DFT results

PET-OMat-S (machine-learned potential) gives Rh2ZnCoBi8 (I4/mmm) a C44 of 13.16 GPa, a ν_VRH of 0.367, a polycrystalline longitudinal sound velocity of 2.948 km/s, a polycrystalline shear wave velocity of 1.353 km/s and a Debye temperature (elastic) of 153.1 K.
MACE-MPA-0 (machine-learned potential) predicts that Fe5Mn3 (I4/mmm) has a C44 of 144.2 GPa, a ν_VRH of 0.190, a polycrystalline longitudinal sound velocity of 5.147 km/s, a polycrystalline shear wave velocity of 3.185 km/s and a Debye temperature (elastic) of 467.9 K.
PET-OMAD-S (machine-learned potential) gives Pb6ZnSTe6 (R3m) a C44 of 23.64 GPa and a ν_VRH of 0.390.
MACE-MPA-0 (machine-learned potential) predicts that Y8AlSb3Te4 (R-3m) has a C44 of 46.49 GPa, a ν_VRH of 0.262, a polycrystalline longitudinal sound velocity of 4.118 km/s, a polycrystalline shear wave velocity of 2.340 km/s and a Debye temperature (elastic) of 250.3 K.
SevenNet-0 (machine-learned potential) predicts that Na4NpO5 (I4/m) has a C44 of 37.16 GPa, a ν_VRH of 0.236, a polycrystalline longitudinal sound velocity of 4.177 km/s, a polycrystalline shear wave velocity of 2.455 km/s and a Debye temperature (elastic) of 338.6 K.
PET-MAD-S 1.6 (machine-learned potential) gives Nb4Ag3 (P6/mmm) (on the lattice of Nb4Cu3) a C44 of 52.69 GPa, a ν_VRH of 0.351, a polycrystalline longitudinal sound velocity of 5.225 km/s, a polycrystalline shear wave velocity of 2.501 km/s and a Debye temperature (elastic) of 337.3 K.
PBEsol predicts that CaIn (Pm-3m) has a C44 of 39.85 GPa and a ν_VRH of 0.268.
PET-MAD-S 1.6 (machine-learned potential) predicts that ScAgO2 (P6_3/mmc) (on the lattice of LuAgO2) has a C44 of 21.64 GPa, a ν_VRH of 0.276, a polycrystalline longitudinal sound velocity of 5.196 km/s, a polycrystalline shear wave velocity of 2.889 km/s and a Debye temperature (elastic) of 383.5 K.
SevenNet-0 (machine-learned potential) predicts that SrAg3Al2 (P6/mmm) has a C44 of 22.13 GPa, a ν_VRH of 0.354, a polycrystalline longitudinal sound velocity of 3.767 km/s, a polycrystalline shear wave velocity of 1.789 km/s and a Debye temperature (elastic) of 215.9 K.
EAM (force field) gives Co2Pd2Ni (I4mm) a C44 of 87.47 GPa, a ν_VRH of 0.357, a polycrystalline longitudinal sound velocity of 4.917 km/s, a polycrystalline shear wave velocity of 2.321 km/s and a Debye temperature (elastic) of 333.3 K.
PET-OMat-S (machine-learned potential) predicts that Co6NbSi4 (P-6m2) has a C44 of 126.3 GPa, a ν_VRH of 0.277, a polycrystalline longitudinal sound velocity of 7.041 km/s, a polycrystalline shear wave velocity of 3.909 km/s and a Debye temperature (elastic) of 570.7 K.
MACE-MPA-0 (machine-learned potential) predicts that Pt2NiIrAl6 (P3m1) has a C44 of 78.24 GPa, a ν_VRH of 0.294, a polycrystalline longitudinal sound velocity of 5.449 km/s, a polycrystalline shear wave velocity of 2.941 km/s and a Debye temperature (elastic) of 390.6 K.
MACE-MPA-0 (machine-learned potential) gives BeZnSi2As4 (I-42m) a C44 of 49.96 GPa, a ν_VRH of 0.291, a polycrystalline longitudinal sound velocity of 5.408 km/s, a polycrystalline shear wave velocity of 2.938 km/s and a Debye temperature (elastic) of 354.9 K.
SevenNet-0 (machine-learned potential) predicts that Fe2PdB2 (P4/mbm) (remark: doubtful: it relaxed to a cell whose proportions differ from the given one's by over 8%) has a C44 of 76.54 GPa, a ν_VRH of 0.395, a polycrystalline longitudinal sound velocity of 5.594 km/s, a polycrystalline shear wave velocity of 2.332 km/s and a Debye temperature (elastic) of 365.6 K.
SevenNet-l3i5 (machine-learned potential) gives BaAl2GeO6 (R-3) a C44 of 19.97 GPa and a ν_VRH of 0.294.
PET-MAD-S 1.6 (machine-learned potential) gives TiRu8 (I4/mmm) a C44 of 155.1 GPa, a ν_VRH of 0.312, a polycrystalline longitudinal sound velocity of 5.791 km/s, a polycrystalline shear wave velocity of 3.027 km/s and a Debye temperature (elastic) of 420.0 K.